LaRu2FeO6 (R3) (+1.2% biaxial strain in the (0001) plane) was studied in DFT-r2SCAN, where its N(E) within ~0.2 eV of EF equals 0.413 states/eV per atom, its electron spin polarization in an energy window around EF equals -99.62 %, its max. atomic spin moment ms equals 3.913 μB, its energy difference ΔE with respect to the unstrained lattice equals 2.447 meV atom⁻¹ and its direction-averaged in-plane stress σip (positive for tension) equals 2.896 GPa.

Within DFT-r2SCAN, MgLa2HfO6 (R3, #146) (using the MgY2HfO6 cell parameters) is found to have a lowest photon energy hν with α ≥ 10 μm⁻¹ of 5.448 eV, a reflectivity R(λ = 589 nm) of 13.24 %, a n at 589 nm of 2.144, an Im(ñ) at 589 nm of 0.000, a n at 193 nm of 2.473 and an Im(ñ) at 193 nm of 1.096.

Zr3Pt2NiGe3 (P3m1, #156) (using the Ti3Pt2NiGe3 cell parameters) was studied in DFT-r2SCAN, where its directional harmonic mean hole mass ⟨1/mh*⟩⁻¹ equals 0.548 m0.

Mo2STe3 (P-3m1, #164) (P3m1 site ordering, fraction of unlike pairs = 14%) was studied in DFT (LDA), where its volume equals 22.2 Å³ per atom.

CdCu2ZnO4 (Pmmm, #47) was studied in rev-vdW-DF2, where its formation energy equals -0.83 eV/atom.

Fe2Cr3O8 (R3m) was studied in LAK, where its magnetic moment equals 0.62 Bohr magnetons per atom.

Within DFT-PBEsol, La4Co4AlGa (C2, #5) is found to have a volume of 19.4 Å³ per atom.

Within DFT-r2SCAN, Rh6PdCu (C2/m, #12) (ε_biax = +1.5% in the (001) plane, all other strains zero) is found to have a ⟨dNN⟩ of 2.667 Å, a min. Pd–1NN distance of 2.698 Å and a longest Pd bond length in the first coordination shell of 2.737 Å.

Sn2SiSSe5 (P3m1, #156) was studied in rev-vdW-DF2, where its formation energy equals -0.28 eV/atom.

In4GaScAs6 (Pmm2) was studied in DFT-r2SCAN, where its formation energy equals -0.50 eV/atom.

Ga5NP4 (Imm2, #44) was studied in GFN1-xTB (tight binding), where its shear modulus (VRH average) equals 39.81 GPa, its polycrystalline Young's modulus (Hill) equals 100.5 GPa, its νH equals 0.262, its HV (empirical estimate) equals 6.011 GPa, its polycrystalline longitudinal sound velocity equals 5.598 km/s and its polycrystalline transverse sound velocity equals 3.177 km/s.

C6H4ClN3 (P-1, #2) (at a pressure of 1 GPa) was studied in PBEsol+D3(BJ) (remark: doubtful), where its directional harmonic mean hole mass ⟨1/mh*⟩⁻¹ equals 3.944 m0.